First-principles data

Crystal, Theory, Remark, Result
"film of P-AuBr(001) on cubic Si(110), fit 2", r2SCAN+rVV10, -, work of interfacial separation 0.378 J/m²; shortest interatomic distance across the interface 2.27 Å; dipole potential step across the interface 0.357 eV
P4/mmm TiAl(101) on R-3m PtCoO2(0001), r2SCAN+rVV10, -, work of interfacial separation 7.37 J/m²; shortest interatomic distance across the interface 2.54 Å; Φ(TiAl) − Φ(PtCoO₂) -0.851 eV
LaOCl/MoTeS heterobilayer, HSE06 with r2SCAN's spin-orbit shift, -, calculated energy gap of MoTeS 1.49 eV; calculated energy gap of LaOCl 5.90 eV
film of rhombohedral B₆As(0001) on hexagonal MoTe₂(0001), r2SCAN+rVV10, -, work of interfacial separation 0.770 J/m²; shortest interatomic distance across the interface 2.42 Å; dipole potential step across the interface 0.185 eV
hexagonal BeO(10-10) on half-Heusler LiAlGe(100), r2SCAN+rVV10 with HSE06 band edges, -, VBO (BeO − LiAlGe) -5.58 eV; CBO (BeO − LiAlGe) 3.69 eV
film of cubic DyH₂(111) on hexagonal GaN(0001)A, r2SCAN+rVV10, -, shortest interatomic distance across the interface 1.70 Å; dipole potential step across the interface -2.54 eV
"film of fcc Au(111) on hexagonal Si₃N₄(0001), fit 2", r2SCAN+rVV10, -, shortest interatomic distance across the interface 2.21 Å; dipole potential step across the interface -0.309 eV
trigonal AgScSe₂(10-12) on orthorhombic BaI₂(101), r2SCAN+rVV10 with HSE06 band edges, -, VBO (AgScSe₂ − BaI₂) 1.17 eV; CBO (AgScSe₂ − BaI₂) -1.38 eV
P6/mmm YGa2(10-11) on P4/nbm BaAl2Te4(100), r2SCAN+rVV10 with HSE06 band edges, this method failed a lab check: a barrier's change between two metals on one substrate, electron Schottky barrier 0.237 eV; hole Schottky barrier 1.77 eV
film of cubic BaS(100) on tetragonal MgF₂(100), r2SCAN+rVV10, -, work of interfacial separation 0.622 J/m²; shortest interatomic distance across the interface 2.51 Å; dipole potential step across the interface -1.92 eV
R-3m Bi4Se3(0001) on Im-3m Cr(111), r2SCAN+rVV10, -, work of interfacial separation 1.97 J/m²; shortest interatomic distance across the interface 2.77 Å; Φ(Bi₄Se₃) − Φ(Cr) 0.424 eV
Cmc21 Mg2PN3(100) on F-43m AlSb(110), r2SCAN+rVV10 with HSE06 band edges, -, VBO (Mg₂PN₃ − AlSb) -1.64 eV; CBO (Mg₂PN₃ − AlSb) 1.95 eV
"film of hcp Tl(0001) on fcc Cu(111), fit 2", r2SCAN+rVV10, -, work of interfacial separation 1.76 J/m²; shortest interatomic distance across the interface 2.61 Å; Φ(Tl) − Φ(Cu) -1.26 eV
film of cubic LaMg(111) on rhombohedral La₄Ti₃O₁₂(0001), r2SCAN+rVV10, this method failed a lab check: work of separation, work of interfacial separation 2.38 J/m²
Fm-3m PbTe(100) on F-43m ScPdSb(100), r2SCAN+rVV10 with HSE06 band edges, -, VBO (PbTe − ScPdSb) -1.11 eV; CBO (PbTe − ScPdSb) -1.13 eV
NiAl/Si(001) Schottky contact, r²SCAN, -, interfacial energy 1.10 J/m²